{"compound": "hexagonal gallium nitride", "system": "Tc incorporated on the Ga sublattice, total magnetization (μB): 1 for q = +1, 0 for q = 0", "method": "r2SCAN", "remark": "such values missed their lab check", "emission width at 0 K (hole capture at charge 0) [eV]": 0.39}
{"compound": "amorphous indium-gallium oxide (1:5 In:Ga)", "system": "Ga atom (bonded to 5 O; 3.20 Å from the defect) at interstitial H (charge -1; as a hydroxyl; nearest metals Ga at 2.3 Å, Ga at 2.4 Å, In at 2.6 Å, Ga at 2.8 Å and Ga at 3.0 Å)", "method": "r2SCAN", "remark": "not checked against measurements; a learned potential made the glass; metals trap two of the electrons, and in HSE06 such forms are almost never as stable as charge +1; without the cell's charged background, about 0.2 eV higher per unit of positive charge; with the core hole its sign may differ", "initial-state Ga 1s binding-energy shift (relative to its element's mean in the defect-free film) [eV]": -0.43, "initial-state Ga 1s binding-energy shift (relative to the same atom without the defect) [eV]": 0.07}
{"compound": "reaction Al(C2H5)2(hfac)* → Al(C2H5)(hfac)* + C2H5* on Al-terminated θ-CuAl2(001)", "system": "hfac: hexafluoroacetylacetonate", "method": "harmonic transition-state theory on optB88-vdW//rev-vdW-DF2", "remark": "the same calculation in rev-vdW-DF2 missed its lab check on barriers; the barrier may be too low, as DFT didn't follow the whole path", "log10 of the forward rate constant in s⁻¹ (200 °C)": 7.4, "log10 of the forward rate constant in s⁻¹ (300 °C)": 8.3, "log10 of the forward rate constant in s⁻¹ (400 °C)": 9.0, "log10 of the backward rate constant in s⁻¹ (300 °C, per site at unit coverages)": 4.6, "log10 of the reaction probability per collision from the gas (300 °C)": 0.0}
{"compound": "gas-phase reaction e + TaOF2 → TaOF + F⁺ + 2e", "method": "B2GP-PLYP-D3(BJ)//ωB97X-D3(BJ)", "remark": "not checked against measurements", "thermochemical threshold energy at 0 K [eV]": 24.11}